Simulation summary

Q: What does CCSD(T)//ωB97X-D3(BJ) give for the gas-phase ligand-exchange reaction SiF4 + AlH(CH3)2 → SiHF3 + Al(CH3)2F (remark: not checked against measurements)?
A: The reaction enthalpy at 298 K is -51.1 kJ/mol.